Calculated properties

gaseous CuCl(vtms), name: chloro(vinyltrimethylsilane)copper
functional: G0W0@ωB97X-D3(BJ)//ωB97X-D3(BJ)
remark: not checked against measurements
binding energy of occupied level 7 counted down from the HOMO, degenerate levels counted once: 11.1 eV
binding energy of occupied level 8 counted down from the HOMO, degenerate levels counted once: 11.2 eV
binding energy of occupied level 9 counted down from the HOMO, degenerate levels counted once: 11.3 eV
binding energy of occupied level 10 counted down from the HOMO, degenerate levels counted once: 11.8 eV
binding energy of occupied level 11 counted down from the HOMO, degenerate levels counted once: 12.9 eV
binding energy of occupied level 12 counted down from the HOMO, degenerate levels counted once: 14.0 eV

gaseous Hf(NMe2)3(NSi2H6), name: tris(dimethylamido)(disilylamido)hafnium
functional: G0W0@ωB97X-D3(BJ)//ωB97X-D3(BJ)
remark: not checked against measurements
binding energy of occupied level 7 counted down from the HOMO, degenerate levels counted once: 11.6 eV
binding energy of occupied level 8 counted down from the HOMO, degenerate levels counted once: 12.1 eV
binding energy of occupied level 9 counted down from the HOMO, degenerate levels counted once: 12.9 eV
binding energy of occupied level 10 counted down from the HOMO, degenerate levels counted once: 13.1 eV
binding energy of occupied level 11 counted down from the HOMO, degenerate levels counted once: 13.4 eV
binding energy of occupied level 12 counted down from the HOMO, degenerate levels counted once: 13.8 eV

gaseous ZrCl2(NMe2), name: dichloro(dimethylamido)zirconium
functional: G0W0@ωB97X-D3(BJ)//ωB97X-D3(BJ)
remark: not checked against measurements
binding energy of occupied level 7 counted down from the HOMO, degenerate levels counted once: 12.5 eV
binding energy of occupied level 8 counted down from the HOMO, degenerate levels counted once: 12.9 eV
binding energy of occupied level 9 counted down from the HOMO, degenerate levels counted once: 13.8 eV
binding energy of occupied level 10 counted down from the HOMO, degenerate levels counted once: 14.5 eV
binding energy of occupied level 11 counted down from the HOMO, degenerate levels counted once: 15.8 eV
binding energy of occupied level 12 counted down from the HOMO, degenerate levels counted once: 16.1 eV

gaseous BH(OtBu), name: (tert-butoxo)hydridoboron
functional: G0W0@ωB97X-D3(BJ)//ωB97X-D3(BJ)
remark: not checked against measurements
binding energy of occupied level 7 counted down from the HOMO, degenerate levels counted once: 13.5 eV
binding energy of occupied level 8 counted down from the HOMO, degenerate levels counted once: 13.6 eV
binding energy of occupied level 9 counted down from the HOMO, degenerate levels counted once: 13.8 eV
binding energy of occupied level 10 counted down from the HOMO, degenerate levels counted once: 14.6 eV
binding energy of occupied level 11 counted down from the HOMO, degenerate levels counted once: 14.9 eV
binding energy of occupied level 12 counted down from the HOMO, degenerate levels counted once: 15.2 eV

gaseous BMe2(CH2tBu), name: dimethyl(neopentyl)borane
functional: G0W0@ωB97X-D3(BJ)//ωB97X-D3(BJ)
binding energy of occupied level 7 counted down from the HOMO, degenerate levels counted once: 13.8 eV
binding energy of occupied level 8 counted down from the HOMO, degenerate levels counted once: 14.2 eV
binding energy of occupied level 9 counted down from the HOMO, degenerate levels counted once: 14.5 eV
binding energy of occupied level 10 counted down from the HOMO, degenerate levels counted once: 14.9 eV
binding energy of occupied level 11 counted down from the HOMO, degenerate levels counted once: 15.4 eV
binding energy of occupied level 12 counted down from the HOMO, degenerate levels counted once: 15.6 eV

gaseous Si(OH)4, name: tetrahydroxysilane
functional: G0W0@ωB97X-D3(BJ)//ωB97X-D3(BJ)
remark: not checked against measurements
binding energy of occupied level 7 counted down from the HOMO, degenerate levels counted once: 31.5 eV
binding energy of occupied level 8 counted down from the HOMO, degenerate levels counted once: 32.6 eV

gaseous S(O)H, name: hydridooxosulfur
functional: G0W0@ωB97X-D3(BJ)//ωB97X-D3(BJ)
remark: not checked against measurements
binding energy of occupied level 7 counted down from the HOMO, degenerate levels counted once: 16.3 eV
binding energy of occupied level 8 counted down from the HOMO, degenerate levels counted once: 16.7 eV
binding energy of occupied level 9 counted down from the HOMO, degenerate levels counted once: 22.0 eV
binding energy of occupied level 10 counted down from the HOMO, degenerate levels counted once: 22.9 eV
binding energy of occupied level 11 counted down from the HOMO, degenerate levels counted once: 31.8 eV
binding energy of occupied level 12 counted down from the HOMO, degenerate levels counted once: 32.7 eV

gaseous HCOOMe, name: methyl formate
functional: G0W0@ωB97X-D3(BJ)//ωB97X-D3(BJ)
binding energy of occupied level 7 counted down from the HOMO, degenerate levels counted once: 16.9 eV
binding energy of occupied level 8 counted down from the HOMO, degenerate levels counted once: 18.4 eV

gaseous Ru(CO)3(NH3), name: amminetricarbonylruthenium
functional: G0W0@ωB97X-D3(BJ)//ωB97X-D3(BJ)
remark: not checked against measurements
binding energy of occupied level 7 counted down from the HOMO, degenerate levels counted once: 15.0 eV
binding energy of occupied level 8 counted down from the HOMO, degenerate levels counted once: 15.3 eV
binding energy of occupied level 9 counted down from the HOMO, degenerate levels counted once: 15.5 eV
binding energy of occupied level 10 counted down from the HOMO, degenerate levels counted once: 18.3 eV
binding energy of occupied level 11 counted down from the HOMO, degenerate levels counted once: 18.4 eV
binding energy of occupied level 12 counted down from the HOMO, degenerate levels counted once: 18.4 eV

gaseous Ni(C2Me2)(CO)3, name: (2-butyne)tricarbonylnickel
functional: G0W0@ωB97X-D3(BJ)//ωB97X-D3(BJ)
remark: not checked against measurements
binding energy of occupied level 7 counted down from the HOMO, degenerate levels counted once: 14.7 eV
binding energy of occupied level 8 counted down from the HOMO, degenerate levels counted once: 14.8 eV
binding energy of occupied level 9 counted down from the HOMO, degenerate levels counted once: 15.2 eV
binding energy of occupied level 10 counted down from the HOMO, degenerate levels counted once: 15.2 eV
binding energy of occupied level 11 counted down from the HOMO, degenerate levels counted once: 15.7 eV
binding energy of occupied level 12 counted down from the HOMO, degenerate levels counted once: 15.7 eV

gaseous TaCl4(acac), name: (acetylacetonato)tetrachlorotantalum
functional: G0W0@ωB97X-D3(BJ)//ωB97X-D3(BJ)
remark: not checked against measurements
binding energy of occupied level 7 counted down from the HOMO, degenerate levels counted once: 12.0 eV
binding energy of occupied level 8 counted down from the HOMO, degenerate levels counted once: 12.4 eV
binding energy of occupied level 9 counted down from the HOMO, degenerate levels counted once: 12.6 eV
binding energy of occupied level 10 counted down from the HOMO, degenerate levels counted once: 12.9 eV
binding energy of occupied level 11 counted down from the HOMO, degenerate levels counted once: 13.2 eV
binding energy of occupied level 12 counted down from the HOMO, degenerate levels counted once: 13.3 eV

gaseous TaEtCl4, name: tetrachloro(ethyl)tantalum
functional: G0W0@ωB97X-D3(BJ)//ωB97X-D3(BJ)
remark: not checked against measurements
binding energy of occupied level 7 counted down from the HOMO, degenerate levels counted once: 13.0 eV
binding energy of occupied level 8 counted down from the HOMO, degenerate levels counted once: 13.4 eV
binding energy of occupied level 9 counted down from the HOMO, degenerate levels counted once: 13.4 eV
binding energy of occupied level 10 counted down from the HOMO, degenerate levels counted once: 13.8 eV
binding energy of occupied level 11 counted down from the HOMO, degenerate levels counted once: 13.8 eV
binding energy of occupied level 12 counted down from the HOMO, degenerate levels counted once: 14.1 eV

gaseous SiCl3(NiPr2), name: trichloro(diisopropylamino)silane
functional: G0W0@ωB97X-D3(BJ)//ωB97X-D3(BJ)
binding energy of occupied level 7 counted down from the HOMO, degenerate levels counted once: 12.5 eV
binding energy of occupied level 8 counted down from the HOMO, degenerate levels counted once: 12.6 eV
binding energy of occupied level 9 counted down from the HOMO, degenerate levels counted once: 12.8 eV
binding energy of occupied level 10 counted down from the HOMO, degenerate levels counted once: 13.0 eV
binding energy of occupied level 11 counted down from the HOMO, degenerate levels counted once: 13.9 eV
binding energy of occupied level 12 counted down from the HOMO, degenerate levels counted once: 14.4 eV

gaseous Mo(vinyl)F5, name: pentafluoro(vinyl)molybdenum
functional: G0W0@ωB97X-D3(BJ)//ωB97X-D3(BJ)
remark: not checked against measurements
binding energy of occupied level 7 counted down from the HOMO, degenerate levels counted once: 15.8 eV
binding energy of occupied level 8 counted down from the HOMO, degenerate levels counted once: 15.9 eV
binding energy of occupied level 9 counted down from the HOMO, degenerate levels counted once: 16.1 eV
binding energy of occupied level 10 counted down from the HOMO, degenerate levels counted once: 16.9 eV
binding energy of occupied level 11 counted down from the HOMO, degenerate levels counted once: 17.4 eV
binding energy of occupied level 12 counted down from the HOMO, degenerate levels counted once: 17.7 eV

gaseous Zr(NH2)3(NMe2), name: triamido(dimethylamido)zirconium
functional: G0W0@ωB97X-D3(BJ)//ωB97X-D3(BJ)
remark: not checked against measurements
binding energy of occupied level 7 counted down from the HOMO, degenerate levels counted once: 13.0 eV
binding energy of occupied level 8 counted down from the HOMO, degenerate levels counted once: 13.8 eV
binding energy of occupied level 9 counted down from the HOMO, degenerate levels counted once: 15.0 eV
binding energy of occupied level 10 counted down from the HOMO, degenerate levels counted once: 15.5 eV
binding energy of occupied level 11 counted down from the HOMO, degenerate levels counted once: 15.5 eV
binding energy of occupied level 12 counted down from the HOMO, degenerate levels counted once: 15.6 eV

gaseous POF2, name: difluorooxophosphorus
functional: G0W0@ωB97X-D3(BJ)//ωB97X-D3(BJ)
remark: not checked against measurements
binding energy of occupied level 7 counted down from the HOMO, degenerate levels counted once: 17.0 eV
binding energy of occupied level 8 counted down from the HOMO, degenerate levels counted once: 17.5 eV
binding energy of occupied level 9 counted down from the HOMO, degenerate levels counted once: 18.5 eV
binding energy of occupied level 10 counted down from the HOMO, degenerate levels counted once: 19.0 eV
binding energy of occupied level 11 counted down from the HOMO, degenerate levels counted once: 19.9 eV
binding energy of occupied level 12 counted down from the HOMO, degenerate levels counted once: 22.0 eV

gaseous InMe(OiPr), name: isopropoxo(methyl)indium
functional: G0W0@ωB97X-D3(BJ)//ωB97X-D3(BJ)
remark: not checked against measurements
binding energy of occupied level 7 counted down from the HOMO, degenerate levels counted once: 12.5 eV
binding energy of occupied level 8 counted down from the HOMO, degenerate levels counted once: 13.5 eV
binding energy of occupied level 9 counted down from the HOMO, degenerate levels counted once: 13.7 eV
binding energy of occupied level 10 counted down from the HOMO, degenerate levels counted once: 14.0 eV
binding energy of occupied level 11 counted down from the HOMO, degenerate levels counted once: 14.4 eV
binding energy of occupied level 12 counted down from the HOMO, degenerate levels counted once: 15.0 eV

gaseous Ni(dmae)2, name: bis(2-dimethylaminoethoxo)nickel
functional: G0W0@ωB97X-D3(BJ)//ωB97X-D3(BJ)
remark: not checked against measurements
binding energy of occupied level 7 counted down from the HOMO, degenerate levels counted once: 9.7 eV
binding energy of occupied level 8 counted down from the HOMO, degenerate levels counted once: 9.9 eV
binding energy of occupied level 9 counted down from the HOMO, degenerate levels counted once: 10.0 eV
binding energy of occupied level 10 counted down from the HOMO, degenerate levels counted once: 11.2 eV
binding energy of occupied level 11 counted down from the HOMO, degenerate levels counted once: 12.4 eV
binding energy of occupied level 12 counted down from the HOMO, degenerate levels counted once: 12.6 eV

gaseous B(OEt), name: ethoxoboron
functional: G0W0@ωB97X-D3(BJ)//ωB97X-D3(BJ)
binding energy of occupied level 7 counted down from the HOMO, degenerate levels counted once: 17.5 eV
binding energy of occupied level 8 counted down from the HOMO, degenerate levels counted once: 18.6 eV

gaseous WCl(NH2), name: amidochlorotungsten
functional: G0W0@ωB97X-D3(BJ)//ωB97X-D3(BJ)
remark: not checked against measurements; a ground state's spin is unsure
binding energy of occupied level 7 counted down from the HOMO, degenerate levels counted once: 11.5 eV
binding energy of occupied level 8 counted down from the HOMO, degenerate levels counted once: 11.8 eV
binding energy of occupied level 9 counted down from the HOMO, degenerate levels counted once: 12.2 eV
binding energy of occupied level 10 counted down from the HOMO, degenerate levels counted once: 12.5 eV
binding energy of occupied level 11 counted down from the HOMO, degenerate levels counted once: 14.4 eV
binding energy of occupied level 12 counted down from the HOMO, degenerate levels counted once: 14.7 eV

gaseous WCl5(NH2), name: amidopentachlorotungsten
functional: G0W0@ωB97X-D3(BJ)//ωB97X-D3(BJ)
remark: not checked against measurements
binding energy of occupied level 7 counted down from the HOMO, degenerate levels counted once: 13.2 eV
binding energy of occupied level 8 counted down from the HOMO, degenerate levels counted once: 13.3 eV
binding energy of occupied level 9 counted down from the HOMO, degenerate levels counted once: 14.0 eV
binding energy of occupied level 10 counted down from the HOMO, degenerate levels counted once: 14.6 eV
binding energy of occupied level 11 counted down from the HOMO, degenerate levels counted once: 15.2 eV
binding energy of occupied level 12 counted down from the HOMO, degenerate levels counted once: 16.3 eV

gaseous GeEt2Cl2, name: dichlorodiethylgermane
functional: G0W0@ωB97X-D3(BJ)//ωB97X-D3(BJ)
binding energy of occupied level 7 counted down from the HOMO, degenerate levels counted once: 13.4 eV
binding energy of occupied level 8 counted down from the HOMO, degenerate levels counted once: 13.5 eV
binding energy of occupied level 9 counted down from the HOMO, degenerate levels counted once: 13.9 eV
binding energy of occupied level 10 counted down from the HOMO, degenerate levels counted once: 14.5 eV
binding energy of occupied level 11 counted down from the HOMO, degenerate levels counted once: 15.3 eV
binding energy of occupied level 12 counted down from the HOMO, degenerate levels counted once: 15.8 eV

gaseous SiCl3(dmae), name: trichloro(2-dimethylaminoethoxy)silane
functional: G0W0@ωB97X-D3(BJ)//ωB97X-D3(BJ)
binding energy of occupied level 7 counted down from the HOMO, degenerate levels counted once: 12.5 eV
binding energy of occupied level 8 counted down from the HOMO, degenerate levels counted once: 12.7 eV
binding energy of occupied level 9 counted down from the HOMO, degenerate levels counted once: 13.1 eV
binding energy of occupied level 10 counted down from the HOMO, degenerate levels counted once: 13.4 eV
binding energy of occupied level 11 counted down from the HOMO, degenerate levels counted once: 13.5 eV
binding energy of occupied level 12 counted down from the HOMO, degenerate levels counted once: 14.3 eV

gaseous TiF2Cl2, name: dichlorodifluorotitanium
functional: G0W0@ωB97X-D3(BJ)//ωB97X-D3(BJ)
remark: not checked against measurements
binding energy of occupied level 7 counted down from the HOMO, degenerate levels counted once: 15.6 eV
binding energy of occupied level 8 counted down from the HOMO, degenerate levels counted once: 16.2 eV
binding energy of occupied level 9 counted down from the HOMO, degenerate levels counted once: 16.8 eV
binding energy of occupied level 10 counted down from the HOMO, degenerate levels counted once: 25.1 eV
binding energy of occupied level 11 counted down from the HOMO, degenerate levels counted once: 36.6 eV

gaseous Zr(NMe2)(OH)3, name: (dimethylamido)trihydroxozirconium
functional: G0W0@ωB97X-D3(BJ)//ωB97X-D3(BJ)
remark: not checked against measurements
binding energy of occupied level 7 counted down from the HOMO, degenerate levels counted once: 12.1 eV
binding energy of occupied level 8 counted down from the HOMO, degenerate levels counted once: 12.9 eV
binding energy of occupied level 9 counted down from the HOMO, degenerate levels counted once: 13.7 eV
binding energy of occupied level 10 counted down from the HOMO, degenerate levels counted once: 14.9 eV
binding energy of occupied level 11 counted down from the HOMO, degenerate levels counted once: 15.2 eV
binding energy of occupied level 12 counted down from the HOMO, degenerate levels counted once: 15.5 eV

gaseous MoMeCl4, name: tetrachloro(methyl)molybdenum
functional: G0W0@ωB97X-D3(BJ)//ωB97X-D3(BJ)
remark: not checked against measurements
binding energy of occupied level 7 counted down from the HOMO, degenerate levels counted once: 12.4 eV
binding energy of occupied level 8 counted down from the HOMO, degenerate levels counted once: 13.1 eV
binding energy of occupied level 9 counted down from the HOMO, degenerate levels counted once: 13.3 eV
binding energy of occupied level 10 counted down from the HOMO, degenerate levels counted once: 13.8 eV
binding energy of occupied level 11 counted down from the HOMO, degenerate levels counted once: 13.8 eV
binding energy of occupied level 12 counted down from the HOMO, degenerate levels counted once: 14.1 eV

gaseous GeCl2(OtBu), name: (tert-butoxo)dichlorogermanium
functional: G0W0@ωB97X-D3(BJ)//ωB97X-D3(BJ)
remark: not checked against measurements
binding energy of occupied level 7 counted down from the HOMO, degenerate levels counted once: 12.0 eV
binding energy of occupied level 8 counted down from the HOMO, degenerate levels counted once: 12.2 eV
binding energy of occupied level 9 counted down from the HOMO, degenerate levels counted once: 12.4 eV
binding energy of occupied level 10 counted down from the HOMO, degenerate levels counted once: 12.7 eV
binding energy of occupied level 11 counted down from the HOMO, degenerate levels counted once: 13.0 eV
binding energy of occupied level 12 counted down from the HOMO, degenerate levels counted once: 13.4 eV

gaseous VO(OEt)3, name: triethoxooxovanadium
functional: G0W0@ωB97X-D3(BJ)//ωB97X-D3(BJ)
remark: not checked against measurements
binding energy of occupied level 7 counted down from the HOMO, degenerate levels counted once: 13.5 eV
binding energy of occupied level 8 counted down from the HOMO, degenerate levels counted once: 13.6 eV
binding energy of occupied level 9 counted down from the HOMO, degenerate levels counted once: 14.5 eV
binding energy of occupied level 10 counted down from the HOMO, degenerate levels counted once: 14.6 eV
binding energy of occupied level 11 counted down from the HOMO, degenerate levels counted once: 15.9 eV
binding energy of occupied level 12 counted down from the HOMO, degenerate levels counted once: 16.3 eV

gaseous ZrCpF2, name: (cyclopentadienyl)difluorozirconium
functional: G0W0@ωB97X-D3(BJ)//ωB97X-D3(BJ)
remark: not checked against measurements
binding energy of occupied level 7 counted down from the HOMO, degenerate levels counted once: 13.9 eV
binding energy of occupied level 8 counted down from the HOMO, degenerate levels counted once: 13.9 eV
binding energy of occupied level 9 counted down from the HOMO, degenerate levels counted once: 14.2 eV
binding energy of occupied level 10 counted down from the HOMO, degenerate levels counted once: 14.3 eV
binding energy of occupied level 11 counted down from the HOMO, degenerate levels counted once: 14.3 eV
binding energy of occupied level 12 counted down from the HOMO, degenerate levels counted once: 14.7 eV

gaseous HfCl(OMe)3, name: chlorotrimethoxohafnium
functional: G0W0@ωB97X-D3(BJ)//ωB97X-D3(BJ)
remark: not checked against measurements
binding energy of occupied level 7 counted down from the HOMO, degenerate levels counted once: 15.5 eV
binding energy of occupied level 8 counted down from the HOMO, degenerate levels counted once: 15.5 eV
binding energy of occupied level 9 counted down from the HOMO, degenerate levels counted once: 15.8 eV
binding energy of occupied level 10 counted down from the HOMO, degenerate levels counted once: 22.1 eV
binding energy of occupied level 11 counted down from the HOMO, degenerate levels counted once: 23.6 eV
binding energy of occupied level 12 counted down from the HOMO, degenerate levels counted once: 30.3 eV

gaseous GeH(OH)3, name: trihydroxygermane
functional: G0W0@ωB97X-D3(BJ)//ωB97X-D3(BJ)
binding energy of occupied level 7 counted down from the HOMO, degenerate levels counted once: 17.4 eV
binding energy of occupied level 8 counted down from the HOMO, degenerate levels counted once: 19.8 eV

gaseous ClF5, name: chlorine pentafluoride
functional: G0W0@ωB97X-D3(BJ)//ωB97X-D3(BJ)
remark: not checked against measurements
binding energy of occupied level 7 counted down from the HOMO, degenerate levels counted once: 21.9 eV
binding energy of occupied level 8 counted down from the HOMO, degenerate levels counted once: 22.1 eV
binding energy of occupied level 9 counted down from the HOMO, degenerate levels counted once: 29.1 eV
binding energy of occupied level 10 counted down from the HOMO, degenerate levels counted once: 37.5 eV
binding energy of occupied level 11 counted down from the HOMO, degenerate levels counted once: 38.6 eV